{"formula": "BaCu2SiS4", "sg": "I-42m", "case": "on the lattice of SrCu2SiS4", "xc": "PBEsol+D3(BJ)", "calculated E_g^dir [eV]": 0.861}
{"formula": "GeSi₇", "sg": "Cm, monoclinic", "case": "under biaxial strain of -0.8% in the (001) plane", "xc": "evGW0@r2SCAN", "calculated E_g^dir [eV]": 1.536}
{"formula": "LiNbO3-type LiTaO₃", "case": "under uniaxial strain of +3% in the [0001] direction, other dimensions fixed", "xc": "hybrid DFT (HSE06)", "calculated E_g^dir [eV]": 4.831, "lab value": "unstrained LiTaO3 (R3c): smallest direct gap = 4.9 eV (298 K)"}
{"formula": "Zn2STe", "sg": "P-4m2", "xc": "DFT (r2SCAN)", "calculated E_g^dir [eV]": 1.416}
{"formula": "BaAg₂SnS₂Se₂", "sg": "C2, monoclinic", "case": "under biaxial strain of -2% in the (001) plane", "xc": "WC", "remark": "doubtful: the gap is so narrow that the bands may be crossed or inverted", "calculated E_g^dir [eV]": 0.683}
{"formula": "La₄TeSe₃At₄", "sg": "Cm, monoclinic", "xc": "HISS", "calculated E_g^dir [eV]": 3.285}
{"formula": "SrCaAl₂Si₂O₈F₂", "sg": "C2, monoclinic", "case": "under biaxial strain of -1.5% in the (010) plane", "xc": "evGW0@r2SCAN", "calculated E_g^dir [eV]": 8.544}
{"formula": "1T-HfS₂", "case": "pressure: 1 GPa", "xc": "HSE06+D3(BJ)", "calculated E_g^dir [eV]": 2.603}
{"formula": "CaIn2P2", "sg": "R-3m", "case": "on the lattice of BaIn2P2", "xc": "hybrid DFT (HSE06)", "calculated E_g^dir [eV]": 0.525}
{"formula": "CsRbSn2O3", "sg": "R-3m", "case": "-1.6% biaxial strain in the (10-10) plane", "xc": "SCAN+rVV10", "calculated E_g^dir [eV]": 1.175}
{"formula": "cubic Ca2Sn", "sg": "Fm-3m", "xc": "WC", "calculated E_g^dir [eV]": 0.697, "lab value": "Ca2Sn (Pnma): band gap = 0.9 eV (298 K)"}
{"formula": "CsLiHfF₆", "sg": "P312, trigonal", "xc": "DSH", "calculated E_g^dir [eV]": 13.17}
{"formula": "Li₂BaCaBi₂", "sg": "P-3m1, trigonal", "xc": "r2SCANh", "calculated E_g^dir [eV]": 1.369}
{"formula": "Hf₅S₃Se₅Te₂", "sg": "P3m1, trigonal", "case": "biaxially strained by +4.5% in the (0001) plane, cell otherwise fixed", "xc": "HSE06+D3(BJ)", "calculated E_g^dir [eV]": 1.051}
{"formula": "Hg₂Zn₃S₂Se₃", "sg": "R3m, rhombohedral", "xc": "TASK", "calculated E_g^dir [eV]": 0.837}
{"formula": "Mg2ScTaO6", "sg": "R3", "case": "-0.75% biaxial strain in the (0001) plane", "xc": "HSEsol", "calculated E_g^dir [eV]": 6.140}